Calculated properties

At the hybrid DFT (HSE06) level, Pb2MnTeO6 in Fm-3m (remark: not the ground state) shows a softest optical mode frequency at q = 0 (negative if unstable) of -144.4 cm^-1.
At the DFT (PBEsol) level, lanthanum palladium silicide (La$_{2}$PdSi$_{3}$) in Pmm2 (+3% biaxial strain in the (001) plane, other dimensions held) shows a softest optical mode frequency at q = 0 (negative if unstable) of 80.28 cm^-1.
At the MACE-MPA-0 (machine-learned potential) level, Hg4 S3 Se3 Zn2 in P3m1 shows a softest optical mode frequency at q = 0 (negative if unstable) of 16.29 cm^-1.
According to PET-OMAD-S (machine-learned potential), the Sr-In compound SrIn$_{5}$ in P6/mmm has a softest optical mode frequency at q = 0 (negative if unstable) of 39.38 cm^-1.
At the hybrid DFT (HSE06) level, Li3Ga in Fm-3m (-2.4% biaxial strain in the (110) plane) shows a softest optical mode frequency at q = 0 (negative if unstable) of 208.8 cm^-1.
At the BLYP level, the Zn-Al compound Zn$_{2}$Al$_{3}$ in R$\bar{3}$m shows a softest optical mode frequency at q = 0 (negative if unstable) of 57.73 cm^-1.
At the PET-OMat-S (machine-learned potential) level, the Ba-Ir-Ni-Cu compound BaIrNiCu in R3m shows a softest optical mode frequency at q = 0 (negative if unstable) of 50.04 cm^-1.
At the hybrid DFT (HSE06) level, CrAlH6 in R-3, rhombohedral shows a softest optical mode frequency at q = 0 (negative if unstable) of 282.5 cm^-1.
At the MACE-MPA-0 (machine-learned potential) level, B1 Cu1 O2 in I$\bar{4}$2d shows a softest optical mode frequency at q = 0 (negative if unstable) of 57.60 cm^-1.
At the optPBE-vdW level, scandium zirconium nitride (ScZrN$_{2}$) in P4/mmm shows a softest optical mode frequency at q = 0 (negative if unstable) of 237.3 cm^-1.
At the PET-MAD-S 1.6 (machine-learned potential) level, CaTiPt2Sn in I-4m2 (on the lattice of CaTiPt2Al) shows a softest optical mode frequency at q = 0 (negative if unstable) of 91.83 cm^-1.
At the DFT (PBEsol) level, the Mg-Pt-Ni compound MgPt$_{2}$Ni in Cmmm (+6.75% shear strain between [010] and [100]) shows a softest optical mode frequency at q = 0 (negative if unstable) of 64.33 cm^-1.